DFT results

rev-vdW-DF2 run on the reaction MoH2Cp2(g) + 3 SiH2I2(g) → MoSi2(s) + SiI2(g) + 5 C2H2(g) + 4 H2(g) + 4 I(g) (remark: this method missed its lab check, putting depositions too far uphill) finished: electronic reaction energy = 17.34 eV, reaction free energy with each gas at 1 bar (200 °C) = 10.38 eV, reaction free energy with each gas at 1 bar (300 °C) = 9.06 eV, reaction free energy with each gas at 1 bar (400 °C) = 7.72 eV
CCSD(T)//ωB97X-D3(BJ) run on gas-phase dissociative electron attachment e⁻ + HCOOMe → O2CH + CH3⁻, parent molecule: methyl formate (remark: not checked against measurements) finished: thermochemical threshold energy at 0 K = 3.84 eV
r2SCAN+rVV10 run on HF adsorbed on bare Rh(111), coverage 1.01 per nm², intact (remark: this method missed its lab check) finished: adsorption energy (negative if bound) = -0.28 eV
r2SCAN+rVV10 run on free-standing (011) slab of polar orthorhombic (Pca21) HfO2 with 8 cation layers, c-axis polarization, per 37 Å² cell: 1 extra NH2⁻ on the positive side, 1 extra H⁺ on the negative side (remark: not checked against measurements) finished: mean bond length in cation layer 7 (counted from the polarization's positive face) = 2.137 Å, mean bond length in cation layer 8 (counted from the polarization's positive face) = 2.080 Å
DD-RSH-CAM run on beta-Si3N4 (P63/m), interstitial Li (remark: a lower state may be missing; a further charge may be stable; this method missed its lab check) finished: highest stable charge = 1 e, lowest stable charge = 0.00 e
HSE06 on r2SCAN+rVV10 geometries run on brookite TiO2 with 1 Al for Ti and 1 P for Ti in 16 formula units, lowest arrangement found, stress-free (remark: the same calculation in r2SCAN+rVV10 missed its lab check; the rutile cell can't hold a distortion that may lower it; these methods wrongly put other TiO2 phases below rutile; the brookite cell's phonons weren't tested) finished: energy relative to the rutile phase = -2.0 meV per formula unit
LAK + Boltzmann transport with a constant mean free path run on MgCo6Ge6 (No. 191), relaxed using the r2SCAN functional (remark: the same calculation in r2SCAN missed its lab check; so anisotropic that a polycrystal's value can lie far from the mean) finished: ordinary weak-field Hall coefficient at 295 K (negative if electron-like) (field along a) = 4.57 ×10⁻¹⁰ m³/C, ordinary weak-field Hall coefficient at 295 K (negative if electron-like) (field along c) = -8.40 ×10⁻¹⁰ m³/C, ordinary weak-field Hall coefficient at 295 K (negative if electron-like) (averaged over directions) = 0.245 ×10⁻¹⁰ m³/C
r2SCAN+rVV10 run on hexagonal wurtzite AlN having Mg on 12.5% of its cation sites and compensating vacancies on 4.17% of its N sites, stress-free, Al42Mg6N46 SQS supercell, one configuration finished: mean Bader charge of Al = 2.49 e, mean Bader charge of Mg = 1.66 e, mean Bader charge of N = -2.49 e
transition-state theory on rev-vdW-DF2//r2SCAN+rVV10 run on hydrogen-covered Si(001)-(2×1) surface, apart from the reaction site, with one antimony atom in the nearest equivalent top-layer site that has no bond to the reaction site, reaction SiH2Cl2(g) → SiH2Cl* + Cl* (dissociative adsorption) at the two atoms of one dimer (bare Si and bare Si), no hydrogen adsorbed on antimony, 2.36 nm^2 supercell (remark: r2SCAN+rVV10 missed its lab check on barriers) finished: log10 of the rate of crossing the barrier in s⁻¹ (from the gas at 1 Torr, per free site, 400 °C) = 3.1, log10 of the rate of crossing the barrier in s⁻¹ (from the gas at 1 Torr, per free site, 600 °C) = 2.7, log10 of the rate of crossing the barrier in s⁻¹ (from the gas at 1 Torr, per free site, 800 °C) = 2.5, log10 of the rate of crossing the barrier in s⁻¹ (from the gas at 1 Torr, per free site, 1000 °C) = 2.4, log10 of the rate constant of crossing the barrier in s⁻¹ (from the adsorbed state, 400 °C) = 11.3, log10 of the rate constant of crossing the barrier in s⁻¹ (from the adsorbed state, 600 °C) = 11.4
r2SCAN on r2SCAN+rVV10 geometries run on clean TiN(100) surface, surface Ti atom (bonded to 5 N, and to N of the adsorbate; 0.2 Å above the adsorbate-free surface's top heavy atom) beside intact adsorbed NH2, areal coverage of 0.86 per square nanometer finished: Bader charge of Ti (ground state) = 1.99 e, Bader charge of Ti (with the core hole, counting its charge) = 1.61 e
LAK on r2SCAN geometries run on amorphous InGaZnO4 quenched at 3 K/ps, Zn atom (bonded to 4 O; 2.95 Å from the defect) at an O vacancy holding one H (charge +1; as H on metal; the missing O was bonded to 1 In, 1 Ga and 2 Zn; nearest metals Zn at 1.8 Å, In at 2.2 Å, Zn at 2.3 Å, Zn at 3.0 Å and Ga at 3.1 Å) (remark: such values missed their lab check; a learned potential made the glass) finished: quadrupole coupling C_Q of ⁶⁷Zn = -18.6 MHz
PBEsol ΔSCF on r2SCAN+rVV10 geometries run on α-cristobalite SiO2(101) with 4.9 single silanols per nm², C atom (in C8H12Ir; bonded to 2 H and 2 C; one of 4 alike) of the adsorbed product of the step O-H* + Ir(EtCp)(cod) → O-Ir(cod)* + EtCpH (cod = 1,5-cyclooctadiene), coverage 0.61 per nm² (remark: not checked against measurements; the product may have lower forms) finished: core-level C 1s binding-energy shift (relative to C bonded to 2 H and 2 C in gaseous Ir(EtCp)(cod), 1.50 and 1.52 Å from its heavy neighbours) = -0.46 eV
PBE0-D3(BJ) on r2SCAN+rVV10 geometries run on SiOCN glass (H atomic fraction 11%, model stoichiometry Si40O40N18C10H14), reaction Si-O + HF → Si-F + H-O of one molecule with one Si-O bond, one typical bond, r = 1.62 Å, θ(Si–O–Si) = 120°, nearest neighbors of attacked Si: 3 O and 1 N, of leaving O: 2 Si (remark: barely checked against measurements; the glass is a bond-switching model; probably about 0.2 eV too low, to judge by coupled cluster on molecules; the attacked bond doesn't fully break; a higher saddle may lie on the way) finished: transition-state energy (relative to the free gas and the empty glass) = 1.19 eV, activation barrier (from the molecule's lowest state beside the bond) = 1.62 eV
optB88-vdW//rev-vdW-DF2 run on Me-amd* + HCOOH* → HMe-amd* + HCOO* on the Cu(111) surface, HMe-amd: N,N'-dimethylacetamidine, Me-amd: N,N'-dimethylacetamidinate (remark: the same calculation in rev-vdW-DF2 missed its lab check; the top lies below the separated reactants or products) finished: activation barrier from the separately adsorbed reactants = -0.04 eV
harmonic transition-state theory on rev-vdW-DF2 run on decomposition of adsorbed CH2CNCH2 to adsorbed CH2N and adsorbed CH2C on Al-terminated θ-CuAl2(001) (remark: this method missed its lab check on barriers; the barrier may be too low, as DFT didn't follow the whole path) finished: log10 of the backward rate constant in s⁻¹ (300 °C, per site at unit coverages) = 3.0
r2SCAN + T-matrix and Boltzmann transport run on AlSb, N-on-Sb substitution (NSb), charge-neutral (remark: this method missed its lab check) finished: threshold defect concentration (lowering the lattice thermal conductivity at 300 K by 10%) = 2.8e+18 cm⁻³, threshold defect concentration (lowering the lattice thermal conductivity at 300 K by 50%) = 5.3e+19 cm⁻³
HSE06 run on ferroelectric LiTaO3 (R3c), Mo on Li's site (remark: less sure for a partly filled d or f shell; the host's gap is unsure) finished: transition level above valence band (+1/-1) = 4.56 eV, transition level below conduction band (+1/-1) = 0.93 eV
LDA run on a 5-layer stack of WS2 in AbA BcB AbA BaB CbC stacking, sites lettered from the bottom, anions in capitals (remark: not checked against measurements) finished: valence band maximum relative to the vacuum above = -5.177 eV, conduction band minimum relative to the vacuum above = -4.242 eV
scalar-relativistic CCSD(T) run on an isolated pair of neutral Rb and Tc atoms, lowest electronic state found, head-on collision, by centre-of-mass energy (remark: not checked against measurements) finished: distance of closest approach (at 3000 eV) = 0.4647 Å
binary-encounter-Bethe (BEB) theory on Hartree-Fock orbitals with an ωB97M-V threshold run on gaseous La(SH), name: (sulfanyl)lanthanum (remark: not checked against measurements; its ionization threshold is unsure; Hartree-Fock's electronic state may differ from DFT's; spin-contaminated) finished: total electron-impact ionization cross section at 50 eV = 12.6 Å², total electron-impact ionization cross section at 70 eV = 12.0 Å², total electron-impact ionization cross section at 100 eV = 10.8 Å², total electron-impact ionization cross section at 200 eV = 7.70 Å², total electron-impact ionization cross section at 500 eV = 4.20 Å², total electron-impact ionization cross section at 1000 eV = 2.47 Å²
transition-state theory on HSE06-D3(BJ)//r2SCAN+rVV10 with a ωB97M-V cluster correction run on Si(001)-(2×1):H surface, apart from the reacting sites, reaction Si3H8(g) → Si2H5* + SiH3* (dissociative adsorption) at the two atoms of one dimer (bare Si and bare Si), 2.36 nm² slab cell (remark: r2SCAN+rVV10 missed its lab check on barriers; a lower path may exist) finished: log10 of the rate of crossing the barrier in s⁻¹ (from the gas at 1 Torr, per free site, 400 °C) = -0.1, log10 of the rate of crossing the barrier in s⁻¹ (from the gas at 1 Torr, per free site, 600 °C) = 0.2, log10 of the rate of crossing the barrier in s⁻¹ (from the gas at 1 Torr, per free site, 800 °C) = 0.4, log10 of the rate of crossing the barrier in s⁻¹ (from the gas at 1 Torr, per free site, 1000 °C) = 0.5, log10 of the rate constant of crossing the barrier in s⁻¹ (from the adsorbed state, 400 °C) = 7.2, log10 of the rate constant of crossing the barrier in s⁻¹ (from the adsorbed state, 600 °C) = 8.5
PBEsol on r2SCAN+rVV10 geometries run on ferroelectric t-PbZr0.5Ti0.5O3(001) (P4mm) between (001)-oriented platinum plates with no voltage across them, 17 cation planes thick, ending in PbO, ordered alloy, fcc Pt strained to fit the film, abrupt single-domain model (remark: the same calculation in r2SCAN+rVV10 missed its lab check; includes any change in the interface's bonding) finished: change in the electron barrier on polarization switching (pointing away from the electrode minus toward it) = 0.44 eV
LC-ωPBE-D3(BJ)/SMD//B3LYP-D4 run on Si–O bond cleavage in Si(OH)3-OSiH3 (a cluster model of SiO2) by aqueous NH2OH attacking through its O atom, associative attack at 1 molar etchant, with 3 more water molecules included explicitly (remark: this method missed its lab check) finished: Gibbs energy of the reactant complex relative to the separated reactants (25 °C) = 15.8 kJ/mol, Gibbs energy of the first transition state relative to the separated reactants (Si-O forms, 25 °C) = 50.0 kJ/mol, Gibbs energy of the first intermediate relative to the separated reactants (adduct, 25 °C) = 35.4 kJ/mol, Gibbs energy of the second intermediate relative to the separated reactants (adduct, 25 °C) = 88.5 kJ/mol, Gibbs energy of the product complex relative to the separated reactants (25 °C) = 44.7 kJ/mol
harmonic transition-state theory on rev-vdW-DF2 run on C6* (chain) → CCCC* + C2* on Al/Ir-terminated IrAl(110), chain-C6: a chain of bare carbon atoms (remark: this method missed its lab check on barriers) finished: log10 of the forward rate constant in s⁻¹ (200 °C) = -0.6, log10 of the forward rate constant in s⁻¹ (300 °C) = 1.7, log10 of the forward rate constant in s⁻¹ (400 °C) = 3.3, log10 of the backward rate constant in s⁻¹ (300 °C, per site at unit coverages) = 0.2